Relaxed structures from a DFT study of the reaction Rh(CH2CHCH2)(CO)2* + H* → Rh(CO)2* + CH3CHCH2* on Si-terminated MnP-type RhSi(011) (axes b < a < c) precovered with 12.6 H per nm²

They can include metastable forms and reference structures, such as a clean host or a free molecule. Learned potentials proposed many of the starting structures, and made any amorphous part.

A slab (H20Rh48Si48), relaxed in rev-vdW-DF2 with the first 48 atoms held:
116
Lattice="13.2151 0 0 -5.5688 11.9845 0 0 0 25" pbc="T T F"
Si 12.645 1.027 6
Si 5.431 1.414 6
Si 7.949 4.023 6
Si 0.735 4.41 6
Si 3.253 7.019 6
Si 9.255 7.406 6
Si -1.443 10.016 6
Si 4.559 10.403 6
Rh 10.353 0.718 6.726
Rh 1.421 2.201 6.726
Rh 5.657 3.714 6.726
Rh 9.94 5.197 6.726
Rh 0.961 6.71 6.726
Rh 5.244 8.194 6.726
Rh -3.735 9.707 6.726
Rh 0.548 11.19 6.726
Rh 3.475 0.243 6.992
Rh 7.711 1.756 6.992
Rh -1.221 3.239 6.992
Rh 3.015 4.752 6.992
Rh 7.298 6.235 6.992
Rh -1.681 7.748 6.992
Rh 2.602 9.231 6.992
Rh 6.838 10.744 6.992
Si 3.701 2.543 7.718
Si 9.702 2.93 7.718
Si -0.995 5.539 7.718
Si 5.006 5.926 7.718
Si 7.524 8.535 7.718
Si 0.31 8.922 7.718
Si 2.828 11.531 7.718
Si -4.386 11.918 7.718
Si 0.161 2.173 8.795
Si 6.162 2.559 8.795
Si 8.68 5.169 8.795
Si 1.466 5.556 8.795
Si 3.984 8.165 8.795
Si -3.23 8.552 8.795
Si -0.712 11.161 8.795
Si 5.289 11.548 8.795
Rh 6.848 0.35 9.521
Rh 11.084 1.863 9.521
Rh 2.152 3.346 9.521
Rh 6.388 4.859 9.521
Rh -2.544 6.343 9.521
Rh 1.692 7.856 9.521
Rh 5.975 9.339 9.521
Rh -3.004 10.852 9.521
Rh -0.466 4.381 9.702
Rh 7.55 11.9 9.732
Rh 4.231 1.403 9.78
Rh 8.439 2.935 9.769
Rh 3.744 5.932 9.776
Rh 8.061 7.391 9.766
Rh -0.951 8.915 9.787
Rh 3.356 10.389 9.772
Si 9.112 0.738 10.446
Si 1.93 1.051 10.434
Si 4.42 3.724 10.435
Si 10.486 4.073 10.424
Si 5.786 7.071 10.432
Si 8.237 9.723 10.423
Si -0.286 6.692 10.473
Si 1.065 10.066 10.477
Si 5.62 0.272 11.648
Si 0.842 3.347 11.641
Si -2.509 9.653 11.627
Si 11.575 0.735 11.689
Si 6.87 3.698 11.651
Si 9.416 6.275 11.658
Si 2.158 6.715 11.673
Si 4.714 9.295 11.654
Rh 11.765 3.069 12.143
Rh 6.727 10.483 12.235
Rh -2.277 11.965 12.242
Rh 7.595 1.477 12.291
Rh 2.885 4.482 12.272
Rh 7.084 6.003 12.278
Rh -1.83 7.432 12.315
Rh 2.403 9.015 12.28
Rh 0.657 1.032 12.392
Rh 4.929 2.471 12.419
Rh 9.11 3.995 12.39
Rh 0.219 5.519 12.4
Rh 4.423 7.001 12.384
Rh 8.726 8.451 12.379
Rh 4.038 11.458 12.398
Rh -0.253 9.968 12.53
Si 2.643 2.16 12.995
Si 9.864 1.868 13.29
Si 5.112 4.857 13.304
Si -2.044 5.134 13.301
Si 6.488 8.187 13.287
Si -4.259 10.801 13.254
Si 1.815 11.195 13.334
Si 0.457 7.801 13.351
H -1.362 11.005 13.444
H 2.551 4.642 13.828
H 7.3 5.928 13.842
H 2.606 8.915 13.848
H 6.563 10.654 13.801
H 7.478 1.639 13.859
H 5.359 2.768 13.929
H 4.445 7.357 13.94
H -2.037 7.539 13.875
H 9.007 8.603 13.945
H 9.102 4.33 13.952
H 4.285 11.615 13.969
H -0.276 9.525 14.1
H -4.118 10.746 14.745
H 10.078 1.764 14.768
H 5.261 4.784 14.791
H -2.144 5.213 14.797
H 0.721 7.506 14.796
H 6.324 8.329 14.766
H 1.626 11.301 14.813
